crystal & symmetry & case & theory & remark & result \\
\hline
Ti3Nb2C5 & R-3m, No. 166 & neutral vacancy on the carbon sublattice (site 2 of 3), relative to the pure elements, supercell of 40 atoms & BEEF-vdW & doubtful: it includes the strain energy of another functional's geometry & formation energy 0.66 eV \\
SnAg2CaS4 & I-42m, No. 121 & - & vdW-DF2 & doubtful: it includes the strain energy of another functional's geometry & formation energy -0.81 eV per atom \\
Al2GaAs3 & P3m1, No. 156 & (11-20) slab, 6.0-Å-thick slab & DFT (r2SCAN) & - & electron affinity 4.91 eV \\
six-layer hexagonal RuBaO3 & - & hydrogen incorporated on the oxygen sublattice (site 1 of 2), 1/18 substitution & hybrid DFT (HSE06) & - & density of states within about 0.4 eV of the Fermi level 0.273 states/eV per atom \\
Pd3HfTe7Se & P3m1, No. 156 & bromine incorporated on the tellurium sublattice (site 2 of 7), 1/21 substitution & hybrid DFT (HSE06) & - & density of states within about 0.4 eV of the Fermi level 0.319 states/eV per atom \\
MgPtCu4 & F-43m & neutral Cu-on-Mg antisite, 24-atom cell & r2SCAN+SOC & - & density of states within about 0.4 eV of the Fermi level 0.357 states/eV per atom \\
RhTa2Zr2 & I4/mmm, No. 139 & (101) slab, 13.0-Å-thick slab & r2SCAN-L & - & work function 3.12 eV \\
NbRb3SeTe3 & R3m, No. 160 & neutral vacancy on the rubidium sublattice, relative to the pure elements, supercell of 32 atoms & PET-OMat-S (machine-learned potential) & - & formation energy 2.23 eV \\
Ti7TaC4 & R3m & neutral C vacancy (next to 6 Ti), 24-atom cell, from the pure elements & hybrid DFT (HSE06) & doubtful: it includes the strain energy of another functional's geometry & formation energy 3.42 eV \\
AlIn5P4As2 & Pm, No. 6 & tin incorporated on the aluminum sublattice, 1/4 substitution & r2SCAN+rVV10 & doubtful & substitution energy 1.89 eV \\
Zn3RuZr2 & R-3m, No. 166 & neutral antisite zirconium on the ruthenium sublattice, supercell of 24 atoms & r2SCAN+SOC & - & density of states within about 0.4 eV of the Fermi level 0.800 states/eV per atom \\
Ti5Sb3 & - & thin film exposing the (101) face, thickness ≈ 7 Å, Zr substituted for the outermost Ti & DFT (r2SCAN) & - & work function 3.68 eV \\
ZrHfS3Se & C2/m, No. 12 & 2D slab, 5L & WC & - & electron affinity 5.36 eV \\
Nb5Ge2Sb & I4/mcm, No. 140 & neutral vacancy on the niobium sublattice (4-fold site), relative to the pure elements, supercell of 32 atoms & r2SCAN+SOC & doubtful: it includes the strain energy of another functional's geometry & formation energy 1.62 eV \\
GaCrTa & C2/m, No. 12 & - & DFT (r2SCAN) & - & density of states within about 0.4 eV of the Fermi level 0.670 states/eV per atom \\
ZrTiCu & P4/nmm & (100) surface, 6.1 Å film & hybrid DFT (HSE06) & doubtful: it includes the strain energy of another functional's geometry & surface energy 2.08 J/m² \\